DFT results

NbIrGa<sub>5</sub> (P4/mmm), at a pressure of 15 GPa | HSE12s | calculated band gap: 0.00 eV